First-principles data

r2SCAN+rVV10 run on otherwise H-covered Ge(001)-2×1, reaction PH3(g) → PH2* + H* (dissociative adsorption; PH2 goes to the Ge atom and H to the Sn atom) at the two atoms of one dimer (bare Ge and bare Sn), 2.56 nm² cell finished: product-state bond length of the newly formed P–Ge bond = 2.34 Å, product-state bond length of the newly formed H–Sn bond = 1.72 Å
r2SCAN+rVV10 run on germanium (100) surface, 2×1 dimer reconstruction, with one hydrogen atom on each dimer atom, reaction PH3 → PH2* + H*, 1.28 nm² cell finished: bond distance of the new P-Ge bond in the final state = 2.35 Å, bond distance of the new H-Ge bond in the final state = 1.53 Å